At the r2SCAN level, Nb3Mo2Pd [P4/mmm] shows an electric field gradient Vzz at Mo of 2.22 ×10²¹ V/m², a molybdenum electric field gradient (EFG) asymmetry parameter of 0.00, a Mo NQCC (absolute value) of 1.18 MHz, a highest nuclear quadrupole resonance frequency of molybdenum of 0.354 MHz, an electric field gradient Vzz at Pd of -5.27 ×10²¹ V/m² and a palladium electric field gradient (EFG) asymmetry parameter of 0.00. According to r2SCAN shifted to the HSE06 gap + spin-orbit coupling, Bi2Se3 [#167] has a RI at 589 nm (polarization ⊥ c) of 4.53 and an index of refraction for c-polarized light (589 nm) of 4.35. According to r2SCAN, Sc5MgPd4 [P4/mmm] has a formation energy from the elements of -0.73 eV atom⁻¹. At the HSE06 level, TlMoHCl6 [P1] shows a calculated band gap of 1.57 eV. At the r2SCAN level, HfTi2Si2 [#127] shows an average Bader volume of Hf of 17.2 Å3, an average Bader volume of Ti of 11.2 Å3 and an average Bader volume of Si of 20.3 Å3. According to r2SCAN+rVV10, YSbTe [Pnma] has an electric field gradient Vzz at Te of -4.53 ×10²¹ V/m² and a tellurium electric field gradient (EFG) asymmetry parameter of 0.85. At the r2SCAN+U level, Li4Cu3Cr3Sb2O16 [#8] shows a calculated VBM-to-CBM gap of the insulating spin channel of 3.45 eV. At the r2SCAN level, Y7PtS5 [#63] shows an average Bader volume of Y of 16.8 Å3, an average Bader volume of Pt of 40.8 Å3 and an average Bader volume of S of 27.0 Å3. At the r2SCAN level, Pd5ZnAl4 [#123] shows an Im ε_inter at ħω = 3 eV of 6.0 and an Im ε_inter at ħω = 5 eV of 5.5. According to r2SCAN, HfMn4B2 [#65] has a formation energy from the elements of -0.35 eV atom⁻¹. According to r2SCAN, the 237Np nuclear gamma resonance (NGR) spectrum of Y2NpN4 [#55] has an isomer shift at Np nuclei (NpAl2 standard) of -50 mm/s. At the r2SCAN shifted to the HSE06 gap level, KScS4 [P4/nbm] shows a n(0) of 2.47, a high-frequency dielectric constant of 6.12, a 589 nm refractive index of 2.66, a long-wavelength birefringence of 0.444, a Δn(589 nm) of 0.558 and a photon energy hν at the 1 per micron onset of direct absorption of 2.83 eV. At the r2SCAN+rVV10 level, Na4MnNp3Se8 [#166] shows a formation energy from the elements of -1.56 eV atom⁻¹. At the r2SCAN level, NaTbS2 [#166] (remark: 4f levels left out) shows a band gap pressure coefficient of -45.5 meV/GPa, a calculated change in band gap per unit volumetric strain of 2.17 eV, a calculated aV (lowest direct gap) of 1.46 eV and a bulk modulus of elasticity of 47.8 GPa. According to r2SCAN, KLiCdH4 [#173] has a calculated minimum direct energy gap of 4.55 eV. According to r2SCAN, KGa(SeO4)2 [#12] has an electric field gradient Vzz at K of -2.14 ×10²¹ V/m², a potassium electric field gradient (EFG) asymmetry parameter of 0.12, a K NQCC (absolute value) of 3.12 MHz, a highest nuclear quadrupole resonance frequency of potassium of 1.56 MHz, an electric field gradient Vzz at Ga of -1.62 ×10²¹ V/m² and a gallium electric field gradient (EFG) asymmetry parameter of 0.85.